Relaxed structures from a DFT study of these cases:
- off-center S on Ti's site in TiSi2 (Fddd)
- S on Si's site in TiSi2 (Fddd)
- an added S atom in TiSi2 (Fddd)
- S on Si's site near Si on Ti's site in TiSi2 (Fddd)

They can include metastable forms and reference structures, such as a clean host or a free molecule. Learned potentials proposed many of the starting structures, and made any amorphous part.

A periodic cell (SSi128Ti64), relaxed in r2SCAN:
193
Lattice="9.5576 8.2293 8.5228 -9.5576 -8.2293 8.5228 9.5576 -8.2293 -8.5228" pbc="T T T"
Si 8.369 -8.974 -6.402
Ti 8.399 -6.212 -6.4
Si 7.161 -9.569 -4.269
Ti 9.549 -8.227 -4.265
Si 7.178 -6.909 -4.253
Si 9.555 -5.438 -4.264
Ti 11.942 -4.112 -4.26
Si 4.723 -5.617 -4.166
Si 3.577 -13.059 -2.128
Ti 3.582 -10.288 -2.133
Si 5.966 -8.954 -2.14
Si 3.575 -7.512 -2.122
Si 8.358 -7.496 -2.132
Ti 5.974 -6.17 -2.119
Ti 10.745 -6.166 -2.129
Si 3.572 -4.817 -2.14
Si 8.363 -4.83 -2.141
Si 13.134 -4.831 -2.127
Si 5.999 -3.439 -2.08
Si 10.748 -3.39 -2.129
Ti 8.359 -2.053 -2.121
Ti 13.137 -2.058 -2.13
Ti 3.559 -2.047 -2.087
Si 0.022 -15.151 -0.014
Si 2.393 -13.682 0.001
Ti 0.01 -12.348 -0.009
Ti 4.774 -12.342 0.001
Si 2.387 -11.009 -0.001
Si 0.006 -9.569 -0.002
Si 4.765 -9.557 -0.003
Ti 2.384 -8.227 0.003
Ti 7.146 -8.215 -0.009
Si -0.004 -6.899 0.007
Si 4.766 -6.893 0
Si 9.541 -6.869 0.002
Si 2.382 -5.453 0.002
Si 7.159 -5.437 0.004
Si 11.94 -5.435 0.002
Ti -0.005 -4.121 0.004
Ti 4.768 -4.114 0.009
Ti 9.547 -4.107 0
Ti 14.336 -4.113 -0.003
Si 2.404 -2.772 0.048
Si 7.169 -2.764 0.016
Si 11.943 -2.782 -0.001
Si 14.333 -1.354 -0.001
Si 4.782 -1.33 0.013
Si 9.55 -1.346 0.005
Ti 2.393 -0.009 0.003
Ti 7.164 0.004 0.006
Ti 11.949 -0.017 0.003
Ti 16.737 -0.011 -0.012
Si 1.202 -13.072 2.127
Si -1.16 -11.61 2.133
Si 3.574 -11.622 2.129
Ti 1.198 -10.285 2.133
Ti 5.958 -10.293 2.121
Si 3.577 -8.953 2.134
Si -1.165 -8.933 2.122
Si 8.292 -8.922 2.124
Si 1.199 -7.501 2.133
Si 5.954 -7.5 2.128
Ti -1.193 -6.166 2.132
Ti 3.578 -6.168 2.132
Ti 8.348 -6.164 2.128
Si 1.194 -4.834 2.133
Si 5.966 -4.835 2.132
Si 10.741 -4.836 2.126
Si -1.2 -3.397 2.124
Si 3.586 -3.394 2.146
Si 8.352 -3.407 2.138
Si 13.137 -3.412 2.128
Ti 1.187 -2.056 2.135
Ti 5.963 -2.064 2.138
Ti 10.743 -2.081 2.134
Ti 15.532 -2.069 2.12
Si 8.337 -0.753 2.138
Si 13.137 -0.76 2.13
Si 3.579 -0.726 2.14
Si 10.726 0.611 2.122
Si 1.206 0.717 2.132
Si 5.948 0.71 2.132
Si 15.548 0.663 2.14
Ti 8.306 2.02 2.142
Ti 13.125 2.007 2.134
Ti 3.58 2.056 2.136
Si 9.56 -5.474 4.248
Ti -2.413 -12.335 4.25
Si 0.002 -11.006 4.27
Si 4.762 -11.013 4.256
Si 2.385 -9.559 4.265
Si -2.32 -9.501 4.266
Si 7.062 -9.505 4.264
Ti -4.772 -8.167 4.257
Ti 0.007 -8.214 4.267
Ti 4.767 -8.222 4.266
Si -2.384 -6.868 4.263
Si 2.388 -6.892 4.265
Si 7.166 -6.887 4.254
Si 4.775 -5.454 4.261
Si -4.783 -5.435 4.264
Si -0.005 -5.436 4.259
Ti -2.391 -4.105 4.263
Ti 2.388 -4.114 4.26
Ti 7.158 -4.123 4.267
Ti 11.941 -4.12 4.26
Si -0.012 -2.77 4.25
Si 4.78 -2.788 4.266
Si 9.547 -2.792 4.265
Si 14.328 -2.777 4.252
Si 11.936 -1.359 4.263
Si 2.38 -1.332 4.26
Si 7.151 -1.348 4.272
Ti 4.766 -0.01 4.272
Ti 9.537 -0.036 4.272
Ti 14.321 -0.013 4.255
Si 2.383 1.339 4.265
Si 7.126 1.3 4.276
Si 11.907 1.286 4.279
Si 4.762 2.77 4.276
Si 9.446 2.668 4.355
Si -4.577 -10.694 4.487
Si 1.187 -8.954 6.397
Si -3.583 -8.922 6.405
Si 5.952 -8.95 6.404
Si -5.98 -7.489 6.401
Si -1.202 -7.498 6.395
Si 3.58 -7.506 6.392
Si 8.37 -7.518 6.372
Ti -3.588 -6.164 6.396
Ti 1.178 -6.169 6.383
Ti 5.974 -6.182 6.38
Ti 10.753 -6.167 6.389
Si -1.205 -4.826 6.407
Si 3.605 -4.8 6.392
Si 8.395 -4.819 6.358
Si -3.6 -3.395 6.381
Si 1.163 -3.43 6.356
Si 5.968 -3.402 6.417
Si 10.759 -3.392 6.391
Ti 8.36 -2.06 6.395
Ti -1.2 -2.048 6.38
Ti 3.597 -2.041 6.37
Si 1.185 -0.692 6.384
Si 5.966 -0.725 6.404
Si 10.751 -0.727 6.398
Si 3.58 0.734 6.396
Si 8.354 0.718 6.402
Ti 5.963 2.053 6.403
Ti 10.742 2.058 6.405
Si 8.317 3.362 6.442
Si 5.965 4.833 6.379
Si 10.826 4.819 6.476
Si 2.187 -2.464 8.327
Si 2.451 -5.608 8.416
Si 7.264 -5.491 8.425
Si -4.784 -6.889 8.527
Si -0.022 -6.916 8.514
Si 4.812 -6.925 8.52
Si -2.399 -5.437 8.531
Ti 0.021 -4.116 8.544
Si -2.428 -2.757 8.478
Si 7.183 -2.78 8.53
Si 4.767 -1.351 8.542
Si -0.073 -1.269 8.526
Ti 7.163 -0.004 8.528
Ti 2.367 0.061 8.536
Si 4.77 1.335 8.526
Si 7.147 2.771 8.543
Si 7.176 5.449 8.498
Si 9.555 6.887 8.507
Ti 4.765 -4.116 8.594
Si 2.597 -3.845 10.05
Si 6.243 -5.03 10.504
Si -1.311 -3.408 10.556
Si 3.598 -0.686 10.639
Si 5.981 0.754 10.649
Si -3.618 -4.856 10.678
Ti 1.08 -2.001 10.72
Ti 6.033 -2.01 10.669
Si 1.167 0.752 10.671
Ti 3.574 2.059 10.657
Si 5.967 3.4 10.66
Si 0.957 -5.183 10.784
Si 4.492 -3.847 11.288
Ti 2.321 -4.1 12.735
Ti -2.359 -4.085 12.789
S -0.022 -2.823 12.777
Si 2.489 -1.291 12.769
Ti -0.007 -0.081 12.779
Si 2.379 1.34 12.789
Ti -1.171 -2.079 14.843
Si 1.215 -0.714 14.926

A periodic cell (SSi128Ti63), relaxed in r2SCAN:
192
Lattice="9.5576 8.2293 8.5228 -9.5576 -8.2293 8.5228 9.5576 -8.2293 -8.5228" pbc="T T T"
Si 8.362 -8.955 -6.388
Ti 8.362 -6.201 -6.382
Si 7.166 -9.571 -4.262
Si 7.163 -6.904 -4.251
Si 4.773 -5.454 -4.258
Si 9.53 -5.435 -4.244
Ti 7.159 -4.109 -4.243
Ti 11.953 -4.148 -4.244
Ti 3.599 -10.266 -2.188
Si 10.73 -3.376 -2.152
Si 3.595 -13.083 -2.148
Si 5.978 -8.949 -2.133
Si 3.58 -7.499 -2.13
Si 8.365 -7.504 -2.124
Ti 5.969 -6.171 -2.124
Ti 10.752 -6.161 -2.134
Si 3.582 -4.836 -2.129
Si 8.363 -4.824 -2.126
Si 13.144 -4.827 -2.121
Si 5.968 -3.391 -2.12
Ti 3.58 -2.056 -2.127
Si 2.548 -11.259 -0.213
Si 2.385 -13.72 0.018
Ti 0.024 -12.326 0.002
Si 4.765 -9.574 -0.01
Ti 2.366 -8.248 0.002
Ti 7.164 -8.227 0.003
Si 0.005 -6.854 0.018
Si 4.773 -6.891 0.009
Si 9.561 -6.892 0
Si 11.947 -5.451 0
Si 2.391 -5.441 -0.001
Si 7.169 -5.449 0.002
Ti 0.001 -4.104 0.003
Ti 4.778 -4.117 0.005
Ti 9.559 -4.115 -0.002
Si 2.389 -2.774 0.004
Si 7.169 -2.777 -0.008
Si 11.946 -2.783 -0.019
Si 0 -1.341 0.004
Si 4.776 -1.345 0.004
Si 9.559 -1.332 -0.019
Si 14.336 -1.338 -0.008
Ti 2.389 -0.011 0.003
Ti 7.166 -0.002 -0.001
Ti 16.726 0.003 0.005
S 1.195 -10.287 1.149
Ti 5.979 -10.286 2.137
Si 8.365 -8.947 2.131
Si 5.975 -7.499 2.14
Ti 8.365 -6.171 2.13
Ti -1.197 -6.146 2.146
Ti 3.585 -6.142 2.141
Si 1.201 -4.826 2.139
Si 5.979 -4.835 2.134
Si 10.751 -4.835 2.125
Si -1.196 -3.391 2.136
Si 3.585 -3.388 2.134
Si 8.355 -3.398 2.116
Si 13.139 -3.388 2.116
Ti 1.195 -2.057 2.136
Ti 5.974 -2.06 2.125
Ti 10.752 -2.057 2.108
Ti 15.53 -2.055 2.125
Si 3.585 -0.723 2.136
Si 8.366 -0.727 2.116
Si 13.15 -0.716 2.116
Si 1.188 0.711 2.139
Si 5.976 0.716 2.13
Si 10.753 0.72 2.125
Si 15.526 0.721 2.134
Ti 3.587 2.032 2.146
Ti 8.368 2.054 2.132
Ti 13.14 2.056 2.13
Si 1.172 -13.209 2.179
Si -1.27 -11.723 2.152
Si 3.717 -11.706 2.223
Si -1.328 -8.867 2.223
Si 3.659 -8.85 2.152
Si 1.217 -7.365 2.179
Si 0.071 -10.921 4.154
Si 2.319 -9.652 4.154
Ti 11.953 -4.118 4.243
Si 9.553 -2.767 4.216
Si 14.347 -2.792 4.244
Si 7.157 -1.323 4.244
Si 11.951 -1.348 4.216
Ti 9.551 0.004 4.243
Si 4.81 -10.977 4.293
Si -2.42 -9.596 4.293
Si 7.181 -9.562 4.264
Ti -4.79 -8.226 4.271
Ti -0.006 -8.196 4.279
Ti 4.788 -8.235 4.279
Ti 9.558 -8.227 4.263
Si -2.394 -6.891 4.269
Si 2.417 -6.909 4.279
Si 7.174 -6.89 4.265
Si -4.773 -5.451 4.256
Si 9.561 -5.453 4.26
Si 0.006 -5.438 4.274
Si 4.784 -5.44 4.272
Ti -2.385 -4.12 4.263
Ti 2.397 -4.102 4.27
Ti 7.174 -4.109 4.261
Si 0 -2.774 4.266
Si 4.781 -2.773 4.261
Si 2.39 -1.341 4.266
Ti -0.007 -0.013 4.27
Ti 4.774 0.006 4.263
Ti 14.331 -0.006 4.261
Si 2.383 1.324 4.274
Si 7.162 1.337 4.256
Si 11.944 1.338 4.26
Si 4.783 2.776 4.269
Si 9.559 2.78 4.263
Ti 7.179 4.112 4.271
Ti 11.947 4.113 4.263
Si 10.721 -3.39 6.328
Ti 8.348 -2.078 6.334
Si 10.784 -0.725 6.328
Ti -1.188 -10.293 6.378
Ti 3.577 -10.28 6.378
Si 1.217 -8.968 6.371
Si 5.979 -8.953 6.403
Si -3.591 -8.942 6.399
Si -5.979 -7.512 6.397
Si -1.197 -7.517 6.401
Si 3.584 -7.52 6.397
Si 8.365 -7.508 6.393
Ti -3.592 -6.17 6.397
Ti 1.195 -6.183 6.389
Ti 5.978 -6.173 6.398
Ti 10.752 -6.173 6.392
Si -1.195 -4.83 6.397
Si 3.582 -4.84 6.398
Si 8.367 -4.845 6.392
Si -3.582 -3.383 6.393
Si 1.193 -3.395 6.397
Si 5.969 -3.395 6.39
Ti -1.195 -2.054 6.396
Ti 3.584 -2.061 6.396
Si 1.196 -0.719 6.397
Si 5.972 -0.732 6.393
Si 3.585 0.715 6.397
Si 8.352 0.739 6.375
Ti 5.981 2.055 6.397
Ti 10.753 2.058 6.392
Si 8.369 3.398 6.397
Si 5.981 4.828 6.399
Si 10.753 4.834 6.393
Ti 8.367 6.171 6.396
Si 9.399 -1.085 8.309
Ti 2.388 -8.229 8.521
Si -4.776 -6.906 8.53
Si 0 -6.893 8.523
Si 4.778 -6.895 8.525
Si 9.556 -6.903 8.522
Si -2.384 -5.455 8.527
Si 2.386 -5.452 8.523
Si 7.174 -5.453 8.532
Ti -4.776 -4.122 8.544
Ti -0.001 -4.115 8.527
Ti 4.783 -4.117 8.526
Si -2.379 -2.78 8.53
Si 2.389 -2.78 8.526
Si 7.182 -2.77 8.513
Si 0 -1.335 8.526
Si 4.769 -1.335 8.53
Ti 2.391 0.001 8.527
Ti 7.166 0.007 8.544
Si 4.774 1.34 8.527
Si 7.165 2.791 8.53
Ti 4.781 4.116 8.522
Si 7.171 5.46 8.526
Si -3.565 -4.853 10.669
Si 1.196 -4.836 10.656
Si 5.972 -4.845 10.662
Si -1.192 -3.399 10.659
Si 3.582 -3.397 10.654
Ti 1.195 -2.057 10.655
Ti 5.968 -2.058 10.66
Si 3.581 -0.716 10.659
Si 1.193 0.721 10.656
Si 5.955 0.738 10.669
Ti 3.579 2.061 10.654
Si 5.971 3.399 10.653
Si 0.003 -2.777 12.786
Si 4.766 -2.782 12.786
Si 2.386 -1.338 12.786
Si 2.388 1.335 12.786
Si 1.194 -0.719 14.916

A periodic cell (SSi128Ti63), relaxed in r2SCAN:
192
Lattice="9.5576 8.2293 8.5228 -9.5576 -8.2293 8.5228 9.5576 -8.2293 -8.5228" pbc="T T T"
Si 8.365 -8.944 -6.394
Ti 8.372 -6.18 -6.397
Si 4.78 -11.008 -4.258
Si 7.176 -9.568 -4.267
Ti 4.775 -8.223 -4.254
Si 7.167 -6.89 -4.265
Si 4.782 -5.447 -4.258
Si 9.557 -5.437 -4.27
Ti 11.933 -4.114 -4.257
Si 3.602 -13.131 -2.169
Si 5.999 -8.942 -2.155
Ti 3.566 -10.315 -2.101
Si 3.564 -7.528 -2.11
Si 8.37 -7.5 -2.137
Ti 5.969 -6.178 -2.126
Ti 10.754 -6.155 -2.141
Si 3.579 -4.847 -2.132
Si 8.362 -4.832 -2.129
Si 13.143 -4.833 -2.129
Si 5.976 -3.394 -2.132
Si 10.752 -3.37 -2.113
Ti 3.584 -2.061 -2.13
Ti 13.138 -2.061 -2.109
S 2.414 -11.065 -0.124
Si 2.405 -13.767 -0.01
Ti 0.057 -12.343 -0.027
Ti 4.717 -12.306 -0.007
Si 4.875 -9.522 -0.027
Ti 2.355 -8.344 0.049
Ti 7.171 -8.218 -0.009
Si 4.765 -6.888 0.008
Si 9.56 -6.892 -0.004
Si 2.385 -5.455 -0.002
Si 7.163 -5.446 -0.001
Si 11.943 -5.448 -0.001
Ti 4.775 -4.122 -0.001
Ti 9.553 -4.116 0.007
Ti 14.334 -4.112 0
Si 2.391 -2.783 0.001
Si 7.162 -2.782 -0.004
Si 11.948 -2.783 0.013
Si 4.779 -1.346 0.005
Si 9.551 -1.334 0.01
Si 14.34 -1.329 0.009
Ti 2.393 -0.031 -0.003
Ti 11.948 0.003 0.011
Ti 16.728 0.002 0.001
Si 1.21 -13.179 2.12
Si -1.256 -11.706 2.075
Ti 5.956 -10.299 2.138
Si 3.682 -8.916 2.121
Si 8.361 -8.95 2.123
Si 5.974 -7.504 2.134
Si 1.199 -7.277 2.145
Ti 3.575 -6.17 2.141
Ti 8.358 -6.174 2.129
Ti -1.191 -6.145 2.13
Si 1.198 -4.782 2.135
Si 5.969 -4.839 2.134
Si 10.749 -4.833 2.13
Si -1.197 -3.386 2.131
Si 3.589 -3.395 2.133
Si 8.353 -3.398 2.124
Si 13.145 -3.387 2.13
Ti 5.977 -2.061 2.132
Ti 10.754 -2.053 2.129
Ti 15.529 -2.054 2.136
Ti 1.197 -2.045 2.131
Si 3.59 -0.722 2.135
Si 8.358 -0.723 2.129
Si 13.146 -0.721 2.138
Si 1.2 0.732 2.125
Si 5.977 0.718 2.131
Si 10.753 0.726 2.134
Si 15.53 0.721 2.137
Ti 3.585 2.046 2.121
Ti 13.144 2.057 2.135
Si -1.369 -8.822 2.203
Si 3.749 -11.748 2.256
Si 1.016 -9.828 2.336
Ti -2.37 -12.324 4.247
Ti 0.017 -8.228 4.24
Si -4.767 -5.447 4.25
Ti 11.954 -4.119 4.248
Si 9.53 -2.767 4.224
Si -0.011 -11.062 4.289
Si 4.815 -10.985 4.322
Si -2.419 -9.577 4.299
Si 7.178 -9.565 4.258
Si 2.433 -9.521 4.319
Ti -4.781 -8.225 4.265
Ti 4.768 -8.24 4.266
Ti 9.554 -8.231 4.255
Si -2.392 -6.88 4.256
Si 2.406 -6.876 4.289
Si 7.164 -6.895 4.263
Si 9.555 -5.45 4.258
Si 0.005 -5.434 4.271
Si 4.779 -5.441 4.268
Ti -2.387 -4.11 4.264
Ti 2.394 -4.099 4.271
Ti 7.167 -4.116 4.262
Si 0.002 -2.768 4.263
Si 4.779 -2.773 4.261
Si 2.392 -1.336 4.266
Si 7.168 -1.334 4.264
Si 11.951 -1.332 4.263
Ti 0.002 -0.004 4.259
Ti 4.781 0.003 4.264
Ti 9.556 0 4.255
Si 2.392 1.332 4.263
Si 7.172 1.328 4.259
Si 11.947 1.336 4.267
Si 4.777 2.771 4.253
Si 9.56 2.776 4.261
Ti 7.172 4.106 4.264
Ti 11.95 4.113 4.26
Si 10.707 -3.393 6.299
Ti -1.189 -10.279 6.398
Si 1.187 -8.957 6.407
Si 5.975 -8.958 6.399
Si -3.595 -8.945 6.402
Si -5.979 -7.513 6.394
Si -1.189 -7.507 6.385
Si 3.586 -7.512 6.408
Si 8.362 -7.518 6.386
Ti -3.582 -6.18 6.386
Ti 1.195 -6.171 6.398
Ti 5.972 -6.172 6.397
Ti 10.75 -6.153 6.394
Si 8.35 -4.851 6.399
Si -1.193 -4.835 6.392
Si 3.579 -4.835 6.398
Si -3.59 -3.395 6.399
Si 1.193 -3.391 6.398
Si 5.967 -3.4 6.386
Ti -1.197 -2.056 6.391
Ti 3.586 -2.059 6.395
Ti 8.376 -2.071 6.394
Si 1.195 -0.715 6.392
Si 5.974 -0.729 6.394
Si 10.726 -0.732 6.375
Si 3.582 0.718 6.391
Si 8.361 0.714 6.386
Ti 10.749 2.046 6.398
Ti 5.975 2.058 6.387
Si 8.371 3.387 6.388
Si 5.99 4.822 6.409
Si 10.752 4.829 6.391
Ti 8.362 6.165 6.393
Ti -2.389 -8.229 8.52
Si -4.768 -6.91 8.521
Si 0.001 -6.893 8.525
Si 4.781 -6.896 8.53
Si 9.556 -6.909 8.511
Si -2.384 -5.457 8.509
Si 7.165 -5.462 8.527
Si 2.389 -5.449 8.527
Ti -0.004 -4.113 8.527
Ti 4.779 -4.121 8.521
Si -2.38 -2.786 8.531
Si 2.39 -2.777 8.525
Si 7.152 -2.777 8.504
Si 0.001 -1.333 8.52
Si 4.77 -1.336 8.532
Ti 2.392 0.001 8.523
Ti 7.172 -0.008 8.528
Si 4.773 1.338 8.516
Si 9.548 1.312 8.517
Si 7.166 2.785 8.518
Ti 9.555 4.118 8.52
Si 7.171 5.458 8.53
Si 9.556 6.888 8.519
Si 9.485 -1.299 8.563
Si -3.564 -4.859 10.631
Si 5.944 0.753 10.648
Si 5.977 3.404 10.648
Ti -1.197 -6.172 10.651
Si 1.196 -4.835 10.654
Si 5.974 -4.841 10.653
Si -1.193 -3.397 10.66
Si 3.584 -3.399 10.65
Ti 1.193 -2.057 10.653
Ti 5.992 -2.058 10.656
Si 3.581 -0.716 10.658
Si 1.192 0.723 10.65
Ti 3.58 2.063 10.652
Si 0.001 -2.78 12.785
Si 4.77 -2.782 12.779
Si 2.39 -1.338 12.783
Si 2.385 1.331 12.78
Si 1.191 -0.722 14.91
